{"compound": "amorphous InGaZnO4 of low density (5.24 g/cm³)", "system": "O atom (neighbours In at 2.09 Å (which has 4 O), In at 2.20 Å (6 O), In at 2.28 Å (5 O), In at 2.33 Å (6 O); 3.49 Å from the defect) at an O vacancy (charge +1; the missing O was bonded to 1 In, 1 Ga and 1 Zn; nearest metals Ga at 1.7 Å, In at 2.2 Å, Zn at 3.0 Å, Zn at 3.4 Å and Zn at 3.8 Å)", "method": "LAK on r2SCAN geometries", "remark": "not checked against measurements; a learned potential made the glass; this form is never the stable one in HSE06", "isotropic ¹⁷O hyperfine coupling [MHz]": -24.4, "principal ¹⁷O hyperfine value (smallest in size) [MHz]": -13.7, "principal ¹⁷O hyperfine value (middle in size) [MHz]": -13.9, "principal ¹⁷O hyperfine value (largest in size) [MHz]": -45.6}